Calculated properties

Ga2GeMg3O8 (space group Cm), point defect Mg(Ga)^0 (site 2 of 2), 28-atom supercell, referenced to the pure elements by PBEsol -> energy of formation 0.29 eV
La4SrTe5 (space group I4/mmm), point defect V(Te)^0 (next to 5 La and 1 Sr), 30-atom supercell, referenced to the pure elements by PET-OMat-S (machine-learned potential) -> energy of formation 4.20 eV
Nb5WCN5 (space group Cm), neutral N vacancy (site 3 of 5), 36-atom cell, from the pure elements by HSE06 (remark: doubtful: it includes the strain energy of another functional's geometry) -> energy of formation 2.96 eV
Pd2ScTi (space group P4/mmm), point defect Sc(Pd)^0, 32-atom supercell, referenced to the pure elements by PBEsol -> energy of formation 1.91 eV
Al2Ga5N5P2 (space group P1), point defect V(Al)^0 (4-fold site), 28-atom supercell, referenced to the pure elements by PET-OMat-S (machine-learned potential) -> energy of formation 4.31 eV
InSSe (space group P21/c), point defect O(i)^0, 24-atom supercell, referenced to the pure elements by rev-vdW-DF2 (remark: doubtful: it includes the strain energy of another functional's geometry) -> energy of formation -0.92 eV
NbS2Te2W, point defect V(W)^0 in a sheet, 36-atom supercell, referenced to the pure elements by r²SCAN+SOC (remark: doubtful: it includes the strain energy of another functional's geometry) -> energy of formation 2.94 eV
Mo5W2 (space group I4/mmm), point defect W(Mo)^0 (next to 8 W), 35-atom supercell, W-rich conditions by PBEsol -> energy of formation 0.02 eV